{"formula": "otherwise clean Si(001)-2×1, with its top layer of Ge", "case": "reaction GaCH3* → Ga* + CH3* (decomposition of an adsorbed fragment; the group's CH3 moves to a surface Ge atom that is two bonds from its site) bridging the two atoms of one dimer (Ge and Ge), 2.36 nm² cell", "xc": "transition-state theory on RPBE//r2SCAN+rVV10", "remark": "r2SCAN+rVV10 missed its lab check on barriers; the surface rearranged as it relaxed", "base-10 logarithm of the rate constant (s⁻¹) at 400 °C, with the start of the path as the reference state": 6.3, "base-10 logarithm of the rate constant (s⁻¹) at 600 °C, with the start of the path as the reference state": 7.8, "base-10 logarithm of the rate constant (s⁻¹) at 800 °C, with the start of the path as the reference state": 8.7, "base-10 logarithm of the rate constant (s⁻¹) at 1000 °C, with the start of the path as the reference state": 9.3}
{"formula": "clean 2×1-reconstructed Si(001) surface containing rebonded SB steps", "case": "reaction SiH3Cl(g) → SiH2Cl* + H* (dissociative adsorption) at the two atoms of the upper terrace's last dimer (bare Si and bare Si), 4.73 nm² cell", "xc": "transition-state theory on r2SCAN+rVV10", "remark": "this method missed its lab check on barriers; the steps were kept buckled, though a level form with spins is lower in some methods", "log10(k/s⁻¹) from the adsorbed state at 800 °C": 10.8, "log10(k/s⁻¹) from the adsorbed state at 1000 °C": 10.9}